Task: estimate the HSE06 hybrid DFT result for the (11-20) face of rhombohedral Ca1 Cu2 Si1 (R-3m, no. 166) (6.1 Å film) (remark: doubtful: it includes the strain energy of another functional's geometry).
Answer: γ_surf 1.21 J m⁻²

Q: What does MS1 give for a neutral Nb vacancy (next to 6 Se) in NbWS2Se2 (P3m1) (48-atom cell)?
A: The near-Fermi-level density of states (DOS, window half-width ≈ 0.4 eV) is 0.287 states/eV per atom.

Q: What does WC give for a neutral Au-on-P antisite in SrAuP (Pmmm) (24-atom cell)?
A: The near-Fermi-level density of states (DOS, window half-width ≈ 0.4 eV) is 0.282 states/eV per atom.

Q: What does r2SCAN+SOC give for a neutral Al-on-Au antisite (5-fold site) in SrAu2Al2 (P4/nmm) (40-atom cell, from the pure elements) (remark: doubtful: it includes the strain energy of another functional's geometry)?
A: The defect formation enthalpy ΔH_f is 1.26 eV.

Task: estimate the r2SCAN meta-GGA result for Al substituting for Zn in ZnTiNb2O8 (P2) (1 in 4).
Answer: unit-cell parameter a 4.683 Å, b-axis length 5.648 Å, c 4.951 Å, avg. dopant–NN distance (4 neighbors) 1.915 Å and relative variation of the volume per atom -1.165 %

Task: estimate the r2SCAN meta-GGA result for Ga_Al in tetragonal Al2 Rh1 Zr1 (P4/mmm, no. 123) (1 in 16).
Answer: near-Fermi-level density of states (DOS, window half-width ≈ 0.4 eV) 0.536 states/eV per atom

Q: What does r2SCAN meta-GGA give for Rh_Ru in K2NiF4-type Sr2RuO4 (1 in 5)?
A: The unit-cell parameter a is 3.902 Å, the c is 12.63 Å, the avg. dopant–NN distance (6 neighbors) is 2.011 Å and the relative variation of the volume per atom is 1.364 %.

Q: What does r2SCAN meta-GGA give for Nb4NiAs (P4/mcc)?
A: The near-Fermi-level density of states (DOS, window half-width ≈ 0.4 eV) is 0.813 states/eV per atom.

Task: estimate the HSE06 hybrid DFT result for neutral N_i in hexagonal ordered Ba0.5Sr0.5 (P63/mmc, no. 194) (36-atom cell).
Answer: near-Fermi-level density of states (DOS, window half-width ≈ 0.4 eV) 1.182 states/eV per atom

Q: What does PET-OMAD-S (machine-learned potential) give for Sn6SiGe3 (Imm2)?
A: The longitudinal sound speed in the polycrystalline material is 3.764 km s⁻¹, the shear sound speed (polycrystalline) is 1.981 km s⁻¹ and the Debye temperature from elastic constants is 213.8 K.

Task: estimate the r2SCAN meta-GGA result for orthorhombic Al1 Ga1 Pt1 Sc1 (Cmc21, no. 36).
Answer: near-Fermi-level density of states (DOS, window half-width ≈ 0.4 eV) 0.371 states/eV per atom

Q: What does r2SCAN meta-GGA give for a neutral H interstitial in PtPd3 (I4/mmm) (32-atom cell)?
A: The near-Fermi-level density of states (DOS, window half-width ≈ 0.4 eV) is 1.551 states/eV per atom.